According to r2SCAN+rVV10, hexagonal Rb3Bi has a B/G of 1.97, a vl of 2.18 km/s, a S-wave velocity VS of 1.20 km/s, an average sound velocity of 1.34 km/s, a characteristic Debye temperature Θ of 108 K and a minimum lattice thermal conductivity of 0.19 W/m-K. At the r2SCAN level, W8Cr (space group #139) shows a g(EF) of 0.39 per eV per atom. According to r2SCAN shifted to the HSE06 gap, K2LiMnH6 (space group P-3m1) has an index of refraction at 589 nm for light polarized perpendicular to the c-axis of 1.67 and an index of refraction along c at a wavelength of 589 nm of 1.71. According to r2SCAN+SOC, Cs2MnCl5 (space group I4mm) has a magnetocrystalline anisotropy K of 0.17 MJ/m³, a MCA energy of 0.27 meV per magnetic atom and a μ₀M_spin of 0.18 T. At the r2SCAN shifted to the HSE06 gap level, rock salt barium oxide (space group #225) shows a n∞ of 1.92, an electronic part of the relative permittivity (εel) of 3.68, a refractive index at 589 nm of 1.97, an Abbe value of 26, a threshold energy for direct absorption of 1 per micrometer of 3.56 eV and a calculated energy difference ΔE (absorption onset minus band gap) of 0.24 eV. In the lab, BaO (Fm-3m) shows a refractive index of 1.98 (at 589.3 nm, 293 K) and an electronic permittivity of 4 (298 K). At the HSE06 level, ZnScInTe3 (space group #62) shows a calculated energy band gap of 1.12 eV. At the r2SCAN level, ScMgNiRu (space group #216) shows a Sc 3d PDOS per atom integrated over occupied states of 1.9, a barycentre of the filled part of the Sc 3d band referenced to the Fermi energy of -2.00 eV, a Ni 3d PDOS per atom integrated over occupied states of 8.9, a barycentre of the filled part of the Ni 3d band referenced to the Fermi energy of -1.64 eV, a Ru 4d PDOS per atom integrated over occupied states of 7.9 and a barycentre of the filled part of the Ru 4d band referenced to the Fermi energy of -1.58 eV. At the r2SCAN+rVV10 level, Pd4SnSb12 (space group #204) shows a L* of 82, a color coordinate a* of -1, a color parameter b* of -1 and a CIE 1976 a,b chroma of 1.